## Cd2Zn2Se2TeS (P3m1), 1 + 1 superlattice
Stillinger-Weber (force field) results
bulk modulus B0: 67 GPa

## molybdenum ditelluride, 2D sheet, untwisted bilayer, Te facing a hollow of the other layer
DFT (LDA) results
interlayer binding energy of the bilayer: 0.218 J/m2